Computed values

We ran ωB97M(2)//PBE0-D3(BJ) on the gas-phase reaction SiCl3(OMe) → SiCl2(OMe) + Cl and found that its reaction enthalpy for bond cleavage at 298 K is 472.4 kJ/mol.
We ran ωB97M(2)//PBE0-D3(BJ) on the gas-phase reaction AlMeCl2(NCMe) → AlMeCl2 + MeCN (NCMe: acetonitrile) (remark: this method missed its lab check) and found that its reaction enthalpy for bond cleavage at 298 K is 96.6 kJ/mol.
When the gas-phase reaction AlBr3(NCMe) → AlBr3 + MeCN (NCMe: acetonitrile) is calculated with ωB97M-V//PBE0-D3(BJ) (remark: this method missed its lab check), the reaction enthalpy for bond cleavage at 298 K is 112.0 kJ/mol, the ΔG (298 K, 1 bar) is 69 kJ/mol, the ΔG (500 K, 1 bar) is 37 kJ/mol and the ΔG (700 K, 1 bar) is 6 kJ/mol.
When the gas-phase reaction Ti(NEtMe)(OMe)3 → Ti(OMe)3 + NEtMe is calculated with ωB97M-V//PBE0-D3(BJ) in PySCF (remark: not checked against measurements; unsure, as CCSD(T) disagrees), the reaction enthalpy for bond cleavage at 298 K is 270.3 kJ/mol.
When the gas-phase reaction MgCl(NEt2) → MgCl + NEt2 is calculated with ωB97M(2)//PBE0-D3(BJ) (remark: not checked against measurements), the reaction enthalpy for bond cleavage at 298 K is 286.3 kJ/mol.
We ran ωB97M-V//PBE0-D3(BJ) on the gas-phase reaction Ga(dmamp)3 → Ga(dmamp)2 + dmamp (dmamp: 1-dimethylamino-2-methyl-2-propoxo) (remark: not checked against measurements) and found that its reaction enthalpy for bond cleavage at 298 K is 402.7 kJ/mol, its ΔG (298 K, 1 bar) is 330 kJ/mol, its ΔG (500 K, 1 bar) is 280 kJ/mol and its ΔG (700 K, 1 bar) is 229 kJ/mol.
When the gas-phase reaction SnMe3(tBu) → SnMe3 + tBu is calculated with r2SCAN-D4//PBE0-D3(BJ), the reaction enthalpy for bond cleavage at 298 K is 217.3 kJ/mol.
When the gas-phase reaction GeMe2(OMe)2 → GeMe(OMe)2 + Me is calculated with CCSD(T)//PBE0-D3(BJ), the reaction enthalpy for bond cleavage at 298 K is 344.8 kJ/mol.